{"formula": "H2InI2Br3", "sg": "P1, triclinic", "xc": "HSE06+D3(BJ)", "maximum zone-centre phonon frequency ω_max of the modelled cell [cm^-1]": 2174, "mixing energy relative to H2InI5 and H2InBr5 in the P1 structure [meV/atom]": 12.31}
{"formula": "HgCd2TeSe2", "sg": "Cm, monoclinic", "xc": "PET-OMat-S (machine-learned potential)", "maximum zone-centre phonon frequency ω_max of the modelled cell [cm^-1]": 174.0}
{"formula": "Ba2TaVN6", "sg": "Amm2, orthorhombic", "xc": "r²SCAN", "maximum zone-centre phonon frequency ω_max of the modelled cell [cm^-1]": 1169}
{"formula": "Zr2NiGa3", "sg": "R-3m, rhombohedral", "xc": "SevenNet-0 (machine-learned potential)", "maximum zone-centre phonon frequency ω_max of the modelled cell [cm^-1]": 279.9}
{"formula": "KLiNb2O6", "sg": "R3, rhombohedral", "xc": "GGA-PBEsol", "maximum zone-centre phonon frequency ω_max of the modelled cell [cm^-1]": 904.0}
{"formula": "Na2LiInBrCl5", "sg": "P1", "xc": "r²SCAN", "maximum zone-centre phonon frequency ω_max of the modelled cell [cm^-1]": 280.5, "mixing energy relative to Na2LiInBr6 and Na2LiInCl6 in the R3 structure [meV/atom]": 1.640}
{"formula": "Zr2Ti2PdPt3Si4", "sg": "Fmm2, orthorhombic", "xc": "HSE06", "maximum zone-centre phonon frequency ω_max of the modelled cell [cm^-1]": 359.5, "mixing energy relative to ZrTiPt2Si2 and ZrTiPd2Si2 in the P-4m2 structure [meV/atom]": 0.462}
{"formula": "CsRb2AgF4", "sg": "Imm2", "xc": "r²SCAN", "maximum zone-centre phonon frequency ω_max of the modelled cell [cm^-1]": 324.4}
{"formula": "Sr4Bi2O", "sg": "I4/mmm", "xc": "r²SCAN", "maximum zone-centre phonon frequency ω_max of the modelled cell [cm^-1]": 278.4}
{"formula": "rhombohedral Sb", "xc": "HSE06", "maximum zone-centre phonon frequency ω_max of the modelled cell [cm^-1]": 168.1}
{"formula": "Ca2BrF3", "sg": "Pn-3m, cubic", "xc": "r²SCAN", "maximum zone-centre phonon frequency ω_max of the modelled cell [cm^-1]": 378.5}
{"formula": "Cd4Se3S", "sg": "P-43m, cubic", "xc": "r²SCAN", "maximum zone-centre phonon frequency ω_max of the modelled cell [cm^-1]": 254.7, "mixing energy relative to CdS and CdSe in the F-43m structure [meV/atom]": 4.052}
{"formula": "Zr2Pd2LiAg", "sg": "Amm2", "xc": "PET-OMat-S (machine-learned potential)", "maximum zone-centre phonon frequency ω_max of the modelled cell [cm^-1]": 431.5}
{"formula": "SnGeSi", "sg": "Cm, monoclinic", "xc": "PET-MAD-S 1.6 (machine-learned potential)", "maximum zone-centre phonon frequency ω_max of the modelled cell [cm^-1]": 435.3, "mixing energy relative to Ge2Si and Sn2Si in the Imma structure [meV/atom]": 4.644}
{"formula": "K2PdH2", "sg": "I4/mmm", "xc": "r²SCAN", "maximum zone-centre phonon frequency ω_max of the modelled cell [cm^-1]": 1673}
{"formula": "Ba2TeS", "sg": "P4/mmm, tetragonal", "xc": "GGA-PBEsol", "maximum zone-centre phonon frequency ω_max of the modelled cell [cm^-1]": 135.1, "mixing energy relative to BaTe and BaS in the Fm-3m structure [meV/atom]": 89.55}